## Cd1 Hg6 Se8 Zn1 in P-42m, Va_Hg (q = 0) (site 3 of 3), 32-atom cell, from the pure elements
optB88-vdW results
remark: doubtful: it includes the strain energy of another functional's geometry
defect formation energy: 1.33 eV

## Ba3 Li1 O9 Ta2 in P-3m1, Bᵢ (q = 0), 30-atom cell, from the pure elements
r2SCAN results
defect formation energy: -4.30 eV

## Ir1 La3 Ni2 Sn3 in P31m, Ir_La (q = 0), 27-atom cell, from the pure elements
optB88-vdW results
remark: doubtful: it includes the strain energy of another functional's geometry
defect formation energy: 3.29 eV

## Ca3HfPd4 in P4/mmm, neutral Pd vacancy (8-fold site), 32-atom cell, from the pure elements
LDA results
remark: doubtful: it includes the strain energy of another functional's geometry
defect formation energy: 1.08 eV

## In2AlAs3 in P63mc, neutral In interstitial, 36-atom cell, from the pure elements
r2SCAN+D3(BJ) results
remark: doubtful
defect formation energy: 2.97 eV

## AgCuIn4 in Cccm, neutral In vacancy (site 1 of 2), 36-atom cell, from the pure elements
r2SCAN results
defect formation energy: 0.68 eV

## ordered Sn₀.₇₅Si₀.₂₅O₂ in Immm, Oᵢ (q = 0), 36-atom cell, from the pure elements
r2SCAN+D3(BJ) results
defect formation energy: 2.17 eV

## In3AlP2Sb2 in Amm2, neutral Al-on-In antisite (site 2 of 2), 32-atom cell, from the pure elements
PBEsol results
defect formation energy: -0.33 eV

## EuTa2O6 in P4/mmm, neutral O vacancy (6-fold site), 36-atom cell, from the pure elements
PBEsol results
defect formation energy: 5.70 eV

## Cs2 F5 Mo1 in P4/mmm, Csᵢ (q = 0), 32-atom cell, from the pure elements
PBEsol results
defect formation energy: 0.61 eV

## Ag4 Ga1 Sn1 in C2/m, Agᵢ (q = 0), 24-atom cell, from the pure elements
PBEsol results
defect formation energy: 0.97 eV

## In1 Ir2 Zr1 in P4/mmm, Ir_In (q = 0), 32-atom cell, from the pure elements
r2SCAN+SOC results
defect formation energy: -0.98 eV

## Ru1 Ta1 V2 in F-43m, Va_V (q = 0) (next to 4 Ru and 4 V), 32-atom cell, from the pure elements
MACE-MPA-0 (machine-learned potential) results
defect formation energy: 3.00 eV

## V2Ru3Ir3 in P-6m2, neutral Ir-on-V antisite (site 2 of 2), 24-atom cell, from the pure elements
PBEsol results
defect formation energy: 0.41 eV

## As2 Ge1 Hf6 in P31m, Oᵢ (q = 0), 27-atom cell, from the pure elements
PBEsol results
defect formation energy: -3.72 eV

## Ga3 Ge1 Ni4 in R3, Nᵢ (q = 0), 32-atom cell, from the pure elements
PBEsol results
defect formation energy: 2.88 eV